Simulation summary

Formula, Symmetry, Case, Method, Remark, Result
bare Cu(111) versus amorphous HfO2 with 6.7 OH per nm², -, "initial uptake of tetrakis(tert-butoxo)hafnium after the inhibitor acetylacetone (enol) (100 Pa; a full layer wherever it stays), precursor at 10 Pa", transition-state theory on optB88-vdW//r²SCAN+rVV10 (no better than guessing on published processes), "r2SCAN+rVV10 missed its lab check on sticking probabilities; first steps on ideal surfaces, not a film's selectivity; one patch of a glass that a learned potential made; the limits are for a further step that takes 1 s or no time; this approach missed its lab check on selectivity; uptake on Cu(111) may be too high; uptake on HfO2 may be too low", "lower estimate of log10 of the relative uptake rate, Cu(111) vs. HfO2, at T = 150 °C 37.2; lower estimate of log10 of the relative uptake rate, Cu(111) vs. HfO2, at T = 250 °C 28.8; lower estimate of log10 of the relative uptake rate, Cu(111) vs. HfO2, at T = 350 °C 23.0; upper bound for the uptake rate on Cu(111) relative to that on HfO2, as log10, at 150 °C 47.4; upper bound for the uptake rate on Cu(111) relative to that on HfO2, as log10, at 250 °C 40.1; upper bound for the uptake rate on Cu(111) relative to that on HfO2, as log10, at 350 °C 34.3"
BaTaSe3, P63/mmc, r2SCAN structure, r²SCAN+SOC, "without dispersion, so weakly bound layers or chains may lie too far apart", Sharvin conductance per unit area through the (0001) plane 0.201 ×10¹⁵ S/m²; Sharvin conductance per unit area through the (10-10) plane 0.0993 ×10¹⁵ S/m²; Sharvin conductance per unit area through the (11-20) plane 0.102 ×10¹⁵ S/m²; Sharvin conductance per unit area through the (10-11) plane 0.170 ×10¹⁵ S/m²
In4AsP3, P-43m, "interstitial Mo, an ordered alloy", DD-RSH-CAM, a lower state may be missing; less sure for a partly filled d or f shell; a charge may not be stable; this method missed its lab check, (2+/+) charge transition level above the VBM 0.87 eV; (2+/+) charge transition level below the CBM 0.30 eV; (+/0) charge transition level above the VBM 0.96 eV; (+/0) charge transition level below the CBM 0.22 eV
a-MoO3 surface (4.1 OH nm⁻²) representing the native oxide of molybdenum, -, "reaction O-H* + Ru(tmm)(CO)3 → O-Ru(CO)3(tmm·H)* (Ru(tmm)(CO)3 = tricarbonyl(trimethylenemethane)ruthenium) at a full inhibitor layer of (dimethylamino)trimethylsilane (bound by SiMe3(NMe2) + H* → SiC3H9* + C2H7N; 2.7 per nm²), less one molecule per cell,, A = 1.46 nm², P = 10 Pa", transition-state theory on r²SCAN+rVV10, "not checked against measurements; a structure isn't fully relaxed; from a constrained structure, not a true saddle; one patch of a glass that a learned potential made; the product can fall back, so it assumes a further step that takes 1 s; with estimated vibrations", "log10(net TOF / s⁻¹) at 150 °C, without competing reactions -3.1; log10(net TOF / s⁻¹) at 250 °C, without competing reactions -5.1; log10(net TOF / s⁻¹) at 350 °C, without competing reactions -6.4"
COH* → OH* + C* on Ru(0001), -, -, RPBE//rev-vdW-DF2, not checked against measurements, energy of reaction with all species adsorbed separately -0.01 eV
Ge (Fd-3m) with P on 0.781% of the Ge sites (3.4×10²⁰ cm⁻³), -, "periodic array of neutral dopants, at the undoped r2SCAN lattice, no spin-orbit coupling, conduction band edge taken at L", r2SCAN meta-GGA, the same calculation in HSE06 missed its lab check; the band edge that is followed isn't the host's outermost in this method, calculated dopant-induced band-gap change ΔEg between host-derived band edges -0.026 eV
"bare, unpassivated (001) surface of the C54 polymorph of TiSi2", -, "surface Ti atom (bonded to 8 Si, and to O of the adsorbate; level with the adsorbate-free surface's top heavy atom; one of 2 alike) beside intact adsorbed acetic acid, adsorbate coverage of 0.64 per nm²", r²SCAN on r²SCAN+rVV10 geometries, "the thin slab distorts; the surface is metastable, as it has a lower form", "Bader charge on Ti in the ground state 1.28 e; Bader charge on Ti in the core-hole state, including the charge of the hole 0.89 e; range of initial-state Ti 2p3/2 core-level shifts among like atoms (max − min) 0.07 eV"
(101)-oriented α-cristobalite SiO2 with a single-silanol surface concentration of 4.9 × 10¹⁴ cm⁻², -, "O atom (in Cl3GaHHfO2; bonded to Ga and Hf) of the adsorbed product of the step Ga-O-H* + HfCl4 → Ga-O-HfCl3* + HCl (earlier: GaMe3 binds at O-H and loses Me as CH4, then H2O replaces the grafted group's Me with OH, releasing CH4 (twice)), adsorbate coverage of 0.61 per nm²", r²SCAN+rVV10, the product may have lower forms, O–Ga bond length 1.79 Å; O–Hf bond length 1.88 Å; Δz above the uppermost heavy atom of the adsorbate-free surface 1.5 Å
Ca3Ti2O7 member of the Ruddlesden-Popper homologous series, -, "(001) film at +2% biaxial strain, space group Cmc21, the ideal Ruddlesden-Popper cell's axes a ≤ b", PBEsol on r²SCAN+rVV10 geometries, not checked against measurements, "⟨Z*aa⟩ of Ca 2.39 e; avg. Ca Born effective charge (BEC, bb component) 2.39 e; mean cc component of the Born effective charge tensor of Ca 2.59 e; ⟨Z*aa⟩ of Ti 6.23 e; avg. Ti Born effective charge (BEC, bb component) 6.23 e; mean cc component of the Born effective charge tensor of Ti 5.72 e"
cubic gallium phosphide, -, "V(P) center, charge 0, spin 1/2, about Cs symmetry, nucleus: P with 4 Ga at 2.35 to 2.37 Å, 2.36 Å from the atom with the most spin, mean of 2 alike", HSE06 hybrid DFT, this charge is never the stable one, net spin within the atom's Voronoi cell 0.036 electrons; s contribution to the site's PAW-sphere spin magnetisation 0.003 electrons; Np↑ − Np↓ in the atom's PAW sphere 0.017 electrons; atomic d spin population ρd (PAW sphere) 0.001 electrons
Si-H bond cleavage in Si(SiH3)2(OH)-H (Si cluster model) by aqueous F⁻, -, "3 additional explicit water molecules, 1 M etchant, associative mechanism", ωB97M-V/C-PCM//B3LYP-D4, this method missed its lab check; the change with temperature is unreliable, log10(k_Eyring/s⁻¹) per bond at 80 °C with 1 mol/L etchant 0.1
amorphous In-Ga-Zn oxide (In:Ga:Zn = 4:2:3), -, "O atom (bonded to 2 In and 1 Ga; 2.70 Å from the defect) at interstitial H (charge -1; as a hydroxyl; nearest metals In at 2.6 Å, In at 2.7 Å, In at 2.8 Å, In at 2.8 Å and Zn at 3.1 Å)", r2SCAN meta-GGA, "such values missed their lab check; a learned potential made the glass; it may ionize in a larger cell; metals trap two of the electrons, and in HSE06 such forms are almost never as stable as charge +1; includes a lasting rearrangement of the glass", NQCC C_Q for ¹⁷O 5.15 MHz; EFG asymmetry parameter η 0.57
elementary step HCOOH* → COOH* + H* over Mo(110) in the presence of 1.7 adsorbed PhEt molecules per nm², -, "1.75 nm² cell, PhEt: ethylbenzene", rev-vdW-DF2, "this method missed its lab check on clean surfaces' barriers; the barrier may be too high, as the path starts above the reactants' lowest state; the search may have missed a lower arrangement of the layer; any barrier to entering the layer is left out", ETS − E(gas-phase reactant) -1.27 eV
W (tungsten), Im-3m, sodium impurity atoms dissolved, RPBE on r²SCAN geometries, the same calculation in r2SCAN missed its lab check on differences between solutes, "equilibrium Ea for diffusion via vacancies, from the ground-state site 4.60 eV"
gas-phase protonolysis TS for MoOCl3 + HI → MoOCl2I + HCl, -, doublet PES, ωB97X-D3(BJ), -, forming H–Cl bond length 1.72 Å; forming-bond H-Cl Mayer BO 0.29
interstitial H in amorphous InGaZnO4 of low density (5.53 g/cm³), -, "charge -1, with H bonded to Zn at 1.56 Å, Zn at 1.81 Å, and 2.55 Å from the nearest O", r2SCAN meta-GGA, a learned potential made the glass; this method's wavenumbers just missed their lab check, highest H vibrational frequency in the harmonic approximation 1750 cm^-1; net Bader charge of H -0.39 e
a-Ga2O3, -, "Ga atom (bonded to 4 O; 3.18 Å from the defect) at an O vacancy (charge +2; the missing O was bonded to 3 Ga; nearest metals Ga at 2.4 Å, Ga at 2.4 Å, Ga at 3.0 Å, Ga at 3.2 Å and Ga at 3.5 Å)", r2SCAN meta-GGA, such values missed their lab check; a learned potential made the glass; includes a lasting rearrangement of the glass, C_Q(⁷¹Ga) 17.0 MHz; EFG asymmetry parameter η 0.65
dissociative electron capture by BF(OH)2 in the gas phase giving BF(OH) + OH⁻, -, -, B2GP-PLYP-D3(BJ)//ωB97X-D3(BJ), not checked against measurements, 0 K thermochemical threshold energy 4.54 eV
Cl/Si(001)-(2×1) surface, -, "reaction GeCl2(g) + Cl* → GeCl3* (insertion in a surface bond) at a surface Si atom, calculated in a cell of 2.36 square nanometers", r²SCAN+rVV10, -, ΔZPE (adsorbed reactants → transition state) 0.00 eV; change in zero-point energy from the separated reactants to the transition state 0.01 eV; ZPE correction to the pre-reaction adsorption energy 0.01 eV; zero-point correction to the reaction energy (from the separated reactants to the product) 0.04 eV
complex of substitutional iron on the titanium site and one oxygen vacancy at a (100) 180° domain wall in tetragonal BaTiO3, -, "with a and b clamped to SrTiO3, charge +1, defect at (0.5, 0.5, 0.5) and (0.5, 0.5, 0) of the non-polar parent's cell, one defect per 65 Å² of wall", r²SCAN on r²SCAN+rVV10 geometries, "not checked against measurements; the defect partly reverses its neighbours; uncorrected for its images' field, which can attract the wall", Eb to the domain wall (positive if attractive) 0.023 eV; absolute energy difference between the two domains 0.027 eV
reaction Ir(acac)3* → Ir(CH3C(O)CC(CH3)O)(acac)2* + H* on Ir(111) precovered with 1.2 acac per nm², -, "1.61 nm² cell, acac: acetylacetonate", harmonic transition-state theory on RPBE//rev-vdW-DF2, "may be too fast, as any rise to the separated fragments isn't counted; the reactant is unbound in this method, so this means little", log10 of the forward rate constant in s⁻¹ at 200 °C 10.9; log10 of the forward rate constant in s⁻¹ at 300 °C 11.3; log10 of the forward rate constant in s⁻¹ at 400 °C 11.7
"CoSi(100) surface reaction SiI2N(C(CH3)(NCH(CH3)2))(CH(CH3)2) → SiIN(C(CH3)(NCH(CH3)2))(CH(CH3)2) + I (Co/Si termination, all species adsorbed)", -, -, harmonic transition-state theory on rev-vdW-DF2, "this method missed its lab check on barriers; close to its periodic image, so may depend on the cell's size; no saddle, as the path falls straight to the products", "log10 of the forward rate constant in s⁻¹ at 200 °C 12.5; log10 of the forward rate constant in s⁻¹ at 300 °C 12.6; log10 of the forward rate constant in s⁻¹ at 400 °C 12.7; log10 of the reverse rate constant in s⁻¹ at 300 °C, per site at unit coverages 6.6"
gas-phase dissociative electron attachment e⁻ + Ge(NMe2) → Ge⁻ + NMe2, -, -, CCSD(T)//ωB97X-D3(BJ), not checked against measurements, 0 K thermochemical threshold energy 1.96 eV
gas-phase reaction AlH2F → AlH2 + F, -, -, r²SCAN-D4//PBE0-D3(BJ), not checked against measurements, bond dissociation enthalpy (BDE) at 298 K 646.9 kJ mol⁻¹
the aqueous cleavage of the In-O bond of In(OH)2(H2O)-OIn(OH)2(H2O) (a cluster model of In2O3) by acetic acid, -, "3 further explicit waters, etchant at 1 mol/L, a path on which the metal first binds the new group", r²SCAN-D4/SMD//B3LYP-D4, "this method missed its lab check; includes the metal's uptake of water; the metal may hold too few waters; forms with a further bridge, which can be much lower, were left out", "ΔG of the reactant complex vs. separated reactants (25 °C) -67.5 kJ mol⁻¹; ΔG‡(TS1) vs. separated reactants (In–O formation, 25 °C) -59.2 kJ mol⁻¹; Gibbs free energy of the intermediate (bond intact, new non-water ligand on the metal) relative to the separated reactants at 25 °C -80.3 kJ mol⁻¹; Gibbs energy of the second transition state relative to the separated reactants (In-O forms and In-O breaks, 25 °C) -51.2 kJ/mol; G(product complex) − G(separated reactants) at 25 °C -63.2 kJ mol⁻¹"
the gas-phase reaction GeH3(OtBu) → GeH3(OH) + Me2C=CH2, -, -, ωB97M-V//PBE0-D3(BJ), not checked against measurements, reaction enthalpy ΔHr at T = 298 K 59.9 kJ mol⁻¹; Gibbs free energy of reaction at 298 K and 1 bar 8 kJ mol⁻¹; Gibbs free energy of reaction at 500 K and 1 bar -28 kJ mol⁻¹; Gibbs free energy of reaction at 700 K and 1 bar -64 kJ mol⁻¹
Al(CH3CH(CH2)CH3)(N(CH3)2) adsorbed on Al-terminated Al3Ta(110), -, -, rev-vdW-DF2, -, "q_Bader(ads) -0.28 e; work-function difference between the surface with and without the adsorbate, one adsorbate per 1.4 nm² -0.46 eV; harmonic ν_max of the adsorbate 2999 cm^-1"
adsorbed HN(CH3)2 on Al-terminated θ-CuAl2(001), -, -, detailed balance with unit sticking on optB88-vdW//rev-vdW-DF2, the same calculation in rev-vdW-DF2 missed its lab check on binding energies, common logarithm of the desorption rate coefficient k_des in s⁻¹ at 200 °C 4.6; common logarithm of the desorption rate coefficient k_des in s⁻¹ at 300 °C 6.7; common logarithm of the desorption rate coefficient k_des in s⁻¹ at 400 °C 8.1
the reaction IrCl* + H* → Ir* + HCl* on Si-terminated IrSi(011) (axes b < a < c), -, -, harmonic transition-state theory on RPBE//rev-vdW-DF2, "only an estimate, as no saddle converged", "log10 of the forward rate constant in s⁻¹ at 200 °C, per site at unit coverages -3.6; log10 of the forward rate constant in s⁻¹ at 300 °C, per site at unit coverages -0.7; log10 of the forward rate constant in s⁻¹ at 400 °C, per site at unit coverages 1.3; log10 of the reverse rate constant in s⁻¹ at 300 °C, per site at unit coverages 10.0"
the bcc Mo(110) / about 10 Å of melt-quenched W2N / bcc Mo(110) junction, -, "mean of 3 small samples, listed from the bottom up, close-packed rows parallel", r2SCAN meta-GGA, this method missed its lab check; a learned potential made the glass; the film has reacted with the leads, rigid work of separation at the weakest rigid cut 5.05 J/m2; work of separation after relaxation at the weakest rigid cleavage plane 3.50 J/m2
CH3Cl adsorbed on Sc/Si-terminated ScSi(010) (axes c < a < b), -, -, rev-vdW-DF2, this method missed its lab check; the program warned about an electronic state, Ead (negative = bound) -0.62 eV; formation energy w.r.t. CH4(g) + HCl(g) + H2(g) 0.23 eV
ThCr2Si2-type YIr2Si2, -, "monocrystalline with (111) top facet, current flow along [1-10], zero surface specularity", r²SCAN + a Boltzmann size-effect model, not checked against measurements; its bulk resistivity comes from a calculation that missed its lab check, thin-film resistivity at 295 K and 5 nm thickness 42.7 uOhm cm; thin-film resistivity at 295 K and 10 nm thickness 33.8 uOhm cm; thin-film resistivity at 295 K and 20 nm thickness 29.1 uOhm cm